We ran hybrid DFT (HSE06) on an O vacancy near the Al2O3/In-terminated InAs(001) interface (4.5 Å into the amorphous Al2O3 from interface 2, the lower cation-terminated (001) face of InAs against Al2O3, at a site bonded to 3 Al) (remark: one site in one model; one charge is only metastable; this method missed its lab check) and found that its transition level above valence band of InAs (+1/0) is 0.36 eV, its transition level below conduction band of InAs (+1/0) is -0.12 eV, its transition level above valence band of amorphous Al2O3 (+1/0) is 2.40 eV and its transition level below conduction band of amorphous Al2O3 (+1/0) is 3.04 eV.